DFT results

K5PtAgO2 (P4/mmm); GAM; elastic stiffness coefficient c33: 55.74 GPa; elastic stiffness coefficient c44: 8.15 GPa; Poisson's ratio νH in the Hill approximation: 0.257; isotropic aggregate VP: 3.316 km s⁻¹; vt (polycrystal): 1.897 km s⁻¹; Debye temperature from elastic wave velocities: 199.5 K